DFT results

When Li$_{5}$ClBr$_{4}$ (I4/mmm) is calculated with PBE, the ρ is 3.205 g/cm3, the ⟨d$_{NN}$⟩ is 2.644 Å, the unit-cell parameter a is 3.853 Å, the c lattice constant is 27.21 Å and the mean distance d$_{avg}$ of the 6 nearest atoms from the Li site is 2.724 Å. We ran r2SCAN on NbTiN$_{2}$ (P2/m) and found that its unit-cell parameter a is 5.356 Å, its b-axis lattice constant is 3.042 Å, its c lattice constant is 7.464 Å, its ρ is 6.914 g/cm3, its ⟨d$_{NN}$⟩ is 2.138 Å and its angle β between the conventional lattice vectors a and c is 90.77 deg. When TaVSi$_{4}$ (Amm2) is calculated with PBEsol, the V/N is 14 Å^3/atom. We ran LDA on AuMn (Pm$\bar{3}$m) (constrained to the MnPd lattice) and found that its total magnetic moment per atom is 0.0 μ_B/atom.